Mo5WPt2 (C2/m) by DFT (r2SCAN) -> mean distance from Mo to its 12 nearest neighbours 2.824 Å, mean distance from W to its 12 nearest neighbours 2.820 Å